r2SCAN predicts that CaSc₃Ru₂ in P4/mmm has a lightness (L*) of 74, a colour parameter a* of -1, a CIE b* of 9 and a colour coordinate C* (CIELAB) of 9.
r2SCAN gives LaYPd₅Ge₂ in P4/mmm a lightness (L*) of 82, a colour parameter a* of -5, a CIE b* of 11 and a colour coordinate C* (CIELAB) of 12.
r2SCAN predicts that LaYPdGa in Amm2 has a lightness (L*) of 75, a colour parameter a* of 4, a CIE b* of 4 and a colour coordinate C* (CIELAB) of 6.
r2SCAN predicts that ordered ZrSb₀.₅As₀.₅ in R3m has a lightness (L*) of 76, a colour parameter a* of 0.00, a CIE b* of 2 and a colour coordinate C* (CIELAB) of 2.
r2SCAN predicts that La2Rh3CuSn4 in P-4m2 has a lightness (L*) of 74, a colour parameter a* of -3, a CIE b* of 10 and a colour coordinate C* (CIELAB) of 10.
r2SCAN gives ScMgIn in P3m1 a lightness (L*) of 79, a colour parameter a* of -2, a CIE b* of 1 and a colour coordinate C* (CIELAB) of 2.
r2SCAN predicts that CeNi₂B₂C in I4/mmm has a lightness (L*) of 79, a colour parameter a* of -3, a CIE b* of 6 and a colour coordinate C* (CIELAB) of 6.
r2SCAN gives Ca₂Ag₂Au in C2/m a lightness (L*) of 83, a colour parameter a* of -2, a CIE b* of 1 and a colour coordinate C* (CIELAB) of 3.
r2SCAN predicts that SrCoNi in Imma has a lightness (L*) of 79, a colour parameter a* of 0.00, a CIE b* of 6 and a colour coordinate C* (CIELAB) of 6.
r2SCAN gives Ca4NiZn3 in Pmm2 a lightness (L*) of 85, a colour parameter a* of 0.00, a CIE b* of 5 and a colour coordinate C* (CIELAB) of 5.
r2SCAN predicts that Ca₃Au₂In₄ in C2/m has a lightness (L*) of 83, a colour parameter a* of -1, a CIE b* of 8 and a colour coordinate C* (CIELAB) of 8.
r2SCAN predicts that Ni₃IrSi₂ in Pmc2₁ has a lightness (L*) of 75, a colour parameter a* of -1, a CIE b* of 1 and a colour coordinate C* (CIELAB) of 2.
r2SCAN gives SrPd₃Bi₂ in C2/m a lightness (L*) of 74, a colour parameter a* of 0.00, a CIE b* of 2 and a colour coordinate C* (CIELAB) of 2.
r2SCAN gives Sc₂MgAu₆ in C2/m a lightness (L*) of 75, a colour parameter a* of 0.00, a CIE b* of 4 and a colour coordinate C* (CIELAB) of 4.
r2SCAN gives BaIn₆ in P4/nbm a lightness (L*) of 84, a colour parameter a* of -1, a CIE b* of -2 and a colour coordinate C* (CIELAB) of 2.
r2SCAN predicts that BaAu₂As₂ in C2/m has a lightness (L*) of 68, a colour parameter a* of 0.00, a CIE b* of -3 and a colour coordinate C* (CIELAB) of 3.
r2SCAN gives BaNiSn₂Ge in I4mm a lightness (L*) of 80, a colour parameter a* of 1, a CIE b* of 3 and a colour coordinate C* (CIELAB) of 3.
r2SCAN predicts that Y3Pt4Ga2 in C2/m has a lightness (L*) of 74, a colour parameter a* of 7, a CIE b* of 5 and a colour coordinate C* (CIELAB) of 9.
r2SCAN gives SmRu₂CP in Cmcm a lightness (L*) of 75, a colour parameter a* of 0.00, a CIE b* of 0.00 and a colour coordinate C* (CIELAB) of 0.00.
r2SCAN gives HfTiCSe in P63mc a lightness (L*) of 69, a colour parameter a* of 5, a CIE b* of 9 and a colour coordinate C* (CIELAB) of 10.
r2SCAN predicts that Ba3SrMg8 in P3m1 has a lightness (L*) of 82, a colour parameter a* of 4, a CIE b* of 2 and a colour coordinate C* (CIELAB) of 5.
r2SCAN gives SrMgRhZn in R3m a lightness (L*) of 80, a colour parameter a* of 1, a CIE b* of -2 and a colour coordinate C* (CIELAB) of 3.
r2SCAN predicts that PuGa₂ in P6/mmm has a lightness (L*) of 70, a colour parameter a* of 6, a CIE b* of -3 and a colour coordinate C* (CIELAB) of 7.
r2SCAN predicts that BaZn₂Si₂ in I4/mmm has a lightness (L*) of 77, a colour parameter a* of 0.00, a CIE b* of -3 and a colour coordinate C* (CIELAB) of 3.
r2SCAN gives Ba₂Ag₄ZnIn₃ in P-4m2 a lightness (L*) of 86, a colour parameter a* of -4, a CIE b* of 5 and a colour coordinate C* (CIELAB) of 7.
r2SCAN predicts that SrAg₆In₂ in P4/mmm has a lightness (L*) of 89, a colour parameter a* of 1, a CIE b* of 3 and a colour coordinate C* (CIELAB) of 3.
r2SCAN predicts that Os₂B₃ in P6₃/mmc has a lightness (L*) of 68, a colour parameter a* of -1, a CIE b* of -6 and a colour coordinate C* (CIELAB) of 6.
r2SCAN predicts that La5PtAu2 in Pbam has a lightness (L*) of 84, a colour parameter a* of -2, a CIE b* of 9 and a colour coordinate C* (CIELAB) of 9.
r2SCAN gives Ir2Cu3Zn3 in Pmmm a lightness (L*) of 78, a colour parameter a* of 0.00, a CIE b* of 4 and a colour coordinate C* (CIELAB) of 4.
r2SCAN gives Sr₂Ir₅Si₄ in Fmmm a lightness (L*) of 75, a colour parameter a* of 5, a CIE b* of 4 and a colour coordinate C* (CIELAB) of 6.
r2SCAN predicts that CaY₂ScS₄ in P2/m has a lightness (L*) of 79, a colour parameter a* of 0.00, a CIE b* of 77 and a colour coordinate C* (CIELAB) of 77.
r2SCAN gives Au5As in Amm2 a lightness (L*) of 86, a colour parameter a* of 1, a CIE b* of 9 and a colour coordinate C* (CIELAB) of 10.